First-principles data

formula & symmetry & system & theory & remark & result \\
\hline
OH-terminated amorphous SiO2 (4.1 OH nm⁻²) & - & band of the Si-O stretch of OH bonded to Si (mixed with the motion of the slab's own bonds; symmetric Si-O stretch of OH bonded to Si; 4 modes per cell) at the reacting site before the step O-H* + HfCl4 → O-HfCl3* + HCl, 1.5 nm² cell & GGA-PBEsol & such values missed their lab check in r2SCAN+rVV10; one small patch, and a learned potential made the glass & intensity-weighted mean harmonic frequency 942 cm-1 \\
clean Si(111)-2×2 with adatoms & - & band of the Si-H stretch of SiH bonded to four Si (one mode per cell) at the reacting site after the step SnH4(g) → SnH3* + H* (at an adatom and the nearest rest atom (bare Si and bare Si)), 1.5 nm² cell & r2SCAN+rVV10 & the product may have lower forms & harmonic vibrational wavenumber ν̃ 2119 cm-1; anharmonic vibrational frequency in the Morse approximation 2035 cm-1; harmonic frequency of the deuterated isotopologue (D replacing H) 1525 cm-1 \\
4H-SiC & P63mc & P on Si's site next to interstitial C, 4H polytype, charge +1, Cs symmetry, local vibrational mode: the 3rd highest of 4, an asymmetric Si-C-Si stretch & HSE06 at r2SCAN's lattice & the ground state's spin is unsure; may lie within the host's longitudinal optical band & ω_harm 1005 cm-1 \\
hydroxylated (0001) surface of α-Al2O3 at a bridging OH coverage of 15.3 nm⁻² & - & band of the bend of OH bonded to two Al (3 modes per cell) at the reacting site after the step O-H* + SiCl4 → O-SiCl3* + HCl, 1.4 nm² cell & rev-vdW-DF2 & such values missed their lab check in r2SCAN+rVV10; the product may have lower forms; less sure, as it couples to atoms that were held & intensity-weighted mean harmonic frequency 846 cm-1 \\
beta-silicon nitride & - & pair made of a Mg atom occupying a Si lattice site and a P atom occupying a Si lattice site, charge -1, C1 symmetry, local vibrational mode: the 3rd highest of 4 found about its light atoms, in a phonon gap & HSE06 at r2SCAN's lattice & its lab check passed, but had no case like this; further local modes may be missing & ω_harm 827 cm-1 \\
hydroxylated m-HfO2(-111) (2.3 terminal OH and 2.3 μ-OH per nm²) & - & band of the C-O stretch of CO bonded to Mo (the lower in wavenumber of 2 such; 2 modes per cell) at the reacting site after the step Mo(CO)6 → Mo(CO)5* + CO, 1.3 nm² cell & GGA-PBEsol & such values missed their lab check in r2SCAN+rVV10; the product may have lower forms & intensity-weighted mean harmonic frequency 2006 cm-1 \\
clean Ge(001)-2×1 & - & band of the umbrella of SiH3 bonded to Si (one mode per cell) at the reacting site after the step Si2H6(g) → Si2H5* + H* (at neighbouring atoms of two dimers in one row (bare Ge and bare Ge)), 2.6 nm² cell & GGA-PBEsol & the product may have lower forms & harmonic vibrational wavenumber ν̃ 794 cm-1 \\
wurtzite gallium nitride & - & P atom occupying a N lattice site, charge 0, C3v symmetry, local vibrational mode: the 2nd highest of 2, degenerate, in a phonon gap & r²SCAN & its lab check passed, but had no case like this & ω_harm 478 cm-1 \\